Calculated properties

Formula, Space group, Case, Functional, Remark, Result
In₇Pb₅, Pmm2, biaxially strained by +1.5% in the (001) plane, HISS, doubtful, strain energy E_s 1.501 meV/atom
ordered inverse spinel dizinc titanate, -, biaxially strained by +1.5% in the (001) plane, rigid-ion Morse (force field), -, strain energy E_s 2.971 meV/atom; mean in-plane stress σ_∥ (positive = tensile) 2.953 GPa